α-cristobalite SiO2(101) with 4.9 single silanols per nm², band of the C-C stretch of CH3 bonded to C (mixed with the N-C stretch of CH2 bonded to C and N; rock of CH3 bonded to C; the lower in wavenumber of 2 such; one mode per cell) at the reacting site before the step O-Hf(NEtMe)(OH)2* + H2O → O-Hf(OH)3* + HNEtMe (earlier: Hf(NEtMe)4 binds at O-H and loses NEtMe as HNEtMe, then H2O replaces the grafted group's NEtMe with OH, releasing HNEtMe (twice)), 1.6 nm² cell by GGA-PBEsol (remark: not checked against measurements) → infrared intensity (per cell, field normal to the surface) 24 km/mol